RbBeP in P63/mmc by r²SCAN => hole mass (harmonic mean over directions) 0.414 m_e
cubic perovskite rubidium calcium hydride by PBEsol+D3(BJ) => hole mass (harmonic mean over directions) 1.126 m_e
C12H10Cl2HgN2O4 in P-1, under 2 GPa by r²SCAN+D3(BJ) (remark: doubtful) => hole mass (harmonic mean over directions) 1.825 m_e
C6H10Cl4N4Pt in P-1, under 2 GPa by rVV10 (remark: doubtful) => hole mass (harmonic mean over directions) 2.904 m_e